DFT results

Zn–Cd pair (neutral atoms, isolated), lowest electronic state found, classical scattering by the repulsive part of the potential, Cd striking Zn at rest, by laboratory energy by scalar-relativistic r2SCAN (remark: not checked against measurements) -> nuclear stopping cross section (at 272 eV) 561 eV Å², nuclear stopping cross section (at 816 eV) 1070 eV Å², nuclear stopping cross section (at 2719 eV) 1910 eV Å², nuclear stopping cross section (at 8158 eV) 3070 eV Å²
cyclo[CH₂CHCHCHCHCH](ads) on Mo(110) by rev-vdW-DF2 -> shortest bond from adsorbate C to surface Mo 2.18 Å, shortest bond from adsorbate H to surface Mo 2.01 Å, longest C-C bond length within the adsorbate 1.52 Å, C-H bond length within the adsorbate 1.17 Å
gas-phase reaction Si(CH2Ph)(NMe2)3 → Si(NMe2)3 + CH2Ph by a collision-limit estimate on PBE0-D3(BJ) (remark: not checked against measurements) -> log10 of an upper bound on the high-pressure rate constant in s⁻¹ (200 °C) -14.3, log10 of an upper bound on the high-pressure rate constant in s⁻¹ (300 °C) -8.1, log10 of an upper bound on the high-pressure rate constant in s⁻¹ (400 °C) -3.8
Cl at the coincidence interface of Cu(111) with Ta-terminated WC-type TaN(0001), one solute atom per 0.66 nm², matched at 4:3 surface cells, rotated by 30°, TaN strained by -0.6% and -0.6% by r2SCAN (remark: not checked against measurements; an idealized interface, with no sites tried inside the TaN; the host has moments that may be an artifact; the conductor would break within itself first) -> free-surface segregation energy from a substitutional site in bulk Cu (negative if bound) (solute on the Cu fracture surface) -3.82 eV